First-principles data

C6H4MoN6O8Zn2 (space group I-42m); r2SCAN+rVV10 (remark: without LO-TO splitting); highest zone-center phonon: 3244 cm-1
CaMgCoF6 (space group P-31c), temperature: 300 K; r2SCAN+U; cubic forces at classical thermal displacements percent of harmonic: 21; four phonon percent of heat carrying phonons scattering: 8; tunnelling percent of conductivity: 10
MgGaAlTe2Se2 (space group P1); r2SCAN+rVV10; rms displacement at 298 K (Mg, a): 0.123 Å; rms displacement at 298 K (Mg, b): 0.122 Å; rms displacement at 298 K (Mg, c): 0.133 Å; rms displacement at 298 K (Ga, a): 0.113 Å; rms displacement at 298 K (Ga, b): 0.111 Å; rms displacement at 298 K (Ga, c): 0.112 Å
KNiIO6 (space group P312); DFT (r2SCAN); powder d: 8.53 pm/V; largest d with pump and harmonic polarised alike: 12.4 pm/V; Miller ratio: 0.225 pm/V
Ca3P4 (space group Fdd2), electrons; HSE06 + spin-orbit coupling; Seebeck coefficient at 600 K (doping 1e+18 per cm³): -642 μV/K; Seebeck coefficient at 600 K (doping 1e+19 per cm³): -444 μV/K; Seebeck coefficient at 600 K (doping 1e+20 per cm³): -250 μV/K; Seebeck coefficient at 600 K (doping 1e+21 per cm³): -85 μV/K
MgZn3O4 (space group Cm); DFT (r2SCAN) (remark: signs depend on the cell's orientation); piezoelectric stress coefficient (e31): -0.78 C/m²; piezoelectric stress coefficient (e32): 0.30 C/m²; piezoelectric stress coefficient (e33): 0.44 C/m²; piezoelectric stress coefficient (e35): -0.17 C/m²
double perovskite Ba2EuSbO6; DFT (r2SCAN) (remark: has imaginary modes; without LO-TO splitting); highest zone-center phonon: 747 cm-1
Y2Ge3 (space group Immm); DFT (r2SCAN) (remark: has imaginary modes); most imaginary phonon frequency: -37 cm-1; highest phonon frequency: 235 cm-1